crystal & symmetry & theory & remark & highest-frequency Γ mode without LO–TO splitting [cm^-1] \\
\hline
Fe5PtNi4 & Pmmm, No. 47 & EAM (force field) & without LO-TO splitting & 291 \\
Ni3Zn2Al & P4/mmm & DFT-PBE & without LO-TO splitting & 322 \\